Calculated properties

| Compound | Case | Theory | Remark | Bader atomic charge q(Si) in the electronic ground state [e] | QTAIM charge of Si in the presence of the core hole, including the hole's charge [e] |
|---|---|---|---|---|---|
| α-cristobalite SiO₂(101) surface with 4.9 Si-CH₃ groups per nm² | surface Si atom (bonded to 3 O, and to O of the adsorbate; 2.1 Å below the adsorbate-free surface's top heavy atom) beside reacted acetylacetone (enol) (turned into C6H11O2 (with CH3 from the slab, on Si)), coverage 0.61 per nm² | r2SCAN on r2SCAN+rVV10 geometries | other products may be lower | 3.23 | 3.48 |
| bare (0001)-oriented β-Si₃N₄ surface | surface Si atom (bonded to 3 N, and to C of the adsorbate; 0.3 Å below the adsorbate-free surface's top heavy atom) beside the adsorbed product of the step SiMe3(NMe2) → SiMe3* + NMe2*, coverage 0.67 per nm² | r2SCAN on r2SCAN+rVV10 geometries | the surface is metastable, as it has a lower form; the product may have lower forms | 2.97 | 2.69 |
| bare Si(100) slab with p(2×2) dimer buckling | surface Si atom (bonded to 3 Si, and to Cl of the adsorbate; 0.3 Å below the adsorbate-free surface's top heavy atom) beside reacted SiH2Cl2 (split into ClH2Si (on Si) and Cl (on Si)), coverage 0.85 per nm² | r2SCAN on r2SCAN+rVV10 geometries | other products may be lower | 0.66 | -0.52 |